Computed values

Within DD-RSH-CAM, the I_S defect in Zn4SeS3 (#215) (ordered alloy) is found to have a nearest-neighbour distance dNN of I (neighbour: Zn), charge +1 of 2.73 angstrom and a magnitude of the I displacement from its lattice site for defect charge +1 of 0.01 angstrom.